DFT results

rev-vdW-DF2 gives the band of the bend of OH bonded to Si (mixed with the Si-O stretch of OH bonded to Si; motion of the slab's own bonds; the higher in wavenumber of 2 such; 2 modes per cell) at the reacting site before the step O-SiMe3* + ZrCl4 → O-ZrCl3* + SiMe3Cl (earlier: SiMe3(NMe2) binds at O-H and loses NMe2 as HNMe2) on α-cristobalite SiO2(101) surface with 4.9 single silanol groups per nm² (1.6 nm² cell) (remark: not checked against measurements) an IR intensity per cell with the field normal to the surface of 14 km/mol.